| crystal | symmetry | case | theory | result |
|---|---|---|---|---|
| CdZn4Se5 | I-4 | temperature: 900, bands: hse06, carriers: electrons, doping: 19 | strained cells' stresses (r2SCAN) | longitudinal modulus, as AMSET was given it 97 GPa |
| NaSr3TaO6 | R-3c | - | r2SCAN+rVV10 | density 5.90 g/cm³; energy above competing phases -46 meV/atom; cohesive energy 6.03 eV/atom |
| Li2Ta4O11 | R-3c | - | r2SCAN+rVV10 | net moment 0.00 μB/atom |
| NbCuSi | Pnma | spin-orbit: if heavy | isotropic Eliashberg theory in r2SCAN | superconducting temperature by isotropic Eliashberg theory in r2SCAN, with any correction for spin-orbit coupling 0.0 K |
| Er3TlS | Pnma | (1 1 1) slab | r2SCAN meta-GGA | surface energy 1.16 J/m2 |
| MgFeCr4O8 | F-43m | - | r2SCAN meta-GGA | volume 10.4 Å³/atom |
| Y6Se2S | P21/c | - | r2SCAN meta-GGA | bulk modulus 63 GPa |
| ZnBe2S3 | Fdd2 | - | r2SCAN+rVV10 | calculated band gap 3.47 eV |
| copper diselenide | Pa-3 | - | r2SCAN meta-GGA | phonon-limited resistivity at 300 K 53.4 μΩ cm |
| Zn2SiS4 | I-42m | temperature: 300 | DFT (PBEsol) | lattice thermal conductivity along c at 300 K by the Boltzmann equation in PBEsol 14.56 W/(m K) |
| Mg3Ru2 | P4132 | - | r2SCAN meta-GGA | bulk modulus 116 GPa |
| Fe4Zn | I4/m | - | r2SCAN, with independent particles | film's extinction coefficient k at 193 nm 1.44; film's refractive index n at 193 nm 1.72; thickness for an optical density of 3 at 193 nm 75 nm |
| CdSn2Sb2 | R-3m | (01-15) slab | r2SCAN+rVV10 | surface energy 0.52 J/m2 |
| ZrTiN | I41md | - | r2SCAN meta-GGA | net moment 0.00 μB/atom |
| AgZn2InS4 | Pmn21 | temperature: 300 | Boltzmann equation in r2SCAN | mean lattice thermal conductivity at 300 K by the Boltzmann equation in r2SCAN 3.81 W/(m K); lattice thermal conductivity in its worst direction at 300 K by the Boltzmann equation in r2SCAN 3.50 W/(m K); ratio of the best direction's lattice thermal conductivity to the worst's at 300 K by the Boltzmann equation in r2SCAN 1.16; mean width of the phonons, as a share of their frequency, at 300 K by the Boltzmann equation in r2SCAN 1.55 %; share of the lattice thermal conductivity that is tunnelling between modes at 300 K by the Boltzmann equation in r2SCAN 2.93 % |
| TiNiGa | P-62m | - | r2SCAN+rVV10 | energy of formation -0.59 eV/atom |